{"formula": "wurtzite GaN", "sg": "P63mc", "case": "Al on Ga's site next to a vacancy of Ga, charge -2, spin 1/2, about C1 symmetry, nucleus: Ga with 4 N at 1.92 to 1.97 Å, 1.92 Å from the atom with the most spin", "xc": "PBEsol on HSE06 geometries", "C_Q(⁶⁹Ga) [MHz]": 13.4, "spin-up minus spin-down electron count in the atom's Voronoi cell [electrons]": -0.002}